1. MnFeGe (Pnma): DFT-r2SCAN V/N 13.3 A^3/atom
2. Be2ZnO3 (Cmc21): r2SCANh calculated band-gap energy 5.52 eV
3. LuTlO2 (R-3m): r2SCAN+rVV10 density 10.38 g cm⁻³, cohesive energy of the solid 5.82 eV/atom
4. MnO(OH)2 (Cm): r2SCAN+U+rVV10 density 3.60 g cm⁻³, energy above the convex hull of competing phases 31 meV/atom; vs experimental value: MnO(OH)2 (amorphous): density 2.58 g/cm³
5. TlLiS2 (R-3m): r2SCANh calculated band-gap energy 1.37 eV
6. FeCa4O5 (R-3m): r2SCAN+U+rVV10 ΔE_f -2.92 eV/atom
7. Al2VO4(PO4) (P21212): r2SCAN+U calculated E_g^dir 3.96 eV
8. RbBe4Sb3 (R-3m): DFT-r2SCAN ΔE_f 0.04 eV/atom
9. CrCaK2Cl6 (P-1): r2SCAN+rVV10 V/N 25.3 A^3/atom
10. Sn9Si16O30S20 (C2), compare: mixture: DFT (LDA) calculated Kohn–Sham gap in the local-density approximation (LDA) 1.27 eV
11. Fe3ICl5 (P31m): r2SCAN+rVV10 net spin moment 0.00 Bohr magnetons per atom
12. Mn2LiGe (Fm-3m): DFT-r2SCAN V/N 14.0 A^3/atom